* GeI2 (R-3m): rev-vdW-DF2 magnetic moment 0.00 μ_B/atom
* Ni₃InGa₂ (#191): r2SCAN magnetic moment 0.00 μ_B/atom
* AgZn₂InS₄ (#82): HSE06 magnetic moment 0.00 μ_B/atom
* Li₃CaMg₂C₃P₃ (#164): PBEsol magnetic moment 0.00 μ_B/atom
* HfO₂ (#7): PBE0 magnetic moment 0.00 μ_B/atom
* NaLi11P4 (Pm-3m): r2SCAN+rVV10 magnetic moment 0.00 μ_B/atom
* Y₂Zr₃Rh₂ (#15): r2SCAN magnetic moment 0.00 μ_B/atom
* Mg2Al3Si5 (Pm): r2SCAN magnetic moment 0.00 μ_B/atom
* Zr₂TiS₃Cl₃ (#13): r2SCAN+rVV10 magnetic moment 0.00 μ_B/atom
* Sr₃YO₄ (#139): r2SCAN magnetic moment 0.00 μ_B/atom
* SrY₃Te₄ (#160): r2SCAN+rVV10 magnetic moment 0.00 μ_B/atom
* Ag₂BeSiSe₄ (#121): revTPSS magnetic moment 0.00 μ_B/atom
* LiLuSn (#216): r2SCAN magnetic moment 0.00 μ_B/atom
* Ru₄ZnSi₃ (#125): r2SCAN magnetic moment 0.00 μ_B/atom
* Rh₆Sn₅Bi (#174): r2SCAN magnetic moment 0.00 μ_B/atom
* TiOS (P213): r2SCAN+U magnetic moment 0.00 μ_B/atom
* NaCu₇Ti₂Se₈ (#115): r2SCAN magnetic moment 0.00 μ_B/atom
* Cu₂ZnHfTe₄ (#111): HSE06 magnetic moment 0.00 μ_B/atom
* CaMnB₄ (#65): r2SCAN magnetic moment 0.00 μ_B/atom
* MgHf₂H₆ (#166): r2SCAN magnetic moment 0.00 μ_B/atom
* GaP (R3m): r2SCAN magnetic moment 0.00 μ_B/atom
* SrLaMnNbO6 (Pc): r2SCAN+U magnetic moment 0.00 μ_B/atom
* Cu2MgO4 (P2/m): r2SCAN+U magnetic moment 0.00 μ_B/atom
* Co₃Ir (#194): OFR2 magnetic moment 1.24 μ_B/atom
* Ag₆ZnSi (#187): r2SCAN magnetic moment 0.00 μ_B/atom
* Tl2PbBiIn3S8 (C2/m): r2SCAN magnetic moment 0.00 μ_B/atom
* Na₂MgSc₄Si₈O₂₄ (#12): r2SCAN magnetic moment 0.00 μ_B/atom
* CaTa₂S₄ (#58): r2SCAN magnetic moment 0.00 μ_B/atom
* Sr₂NiO₃ (#71): r2SCAN magnetic moment 0.00 μ_B/atom
* ordered VFe₂Ge₀.₅Si₀.₅ (#47): r2SCAN magnetic moment 1.11 μ_B/atom
* Sr₁₄Ge₁₁N₆ (#59): r2SCAN+rVV10 magnetic moment 0.00 μ_B/atom
* RePt₃ (#166): r2SCAN magnetic moment 0.00 μ_B/atom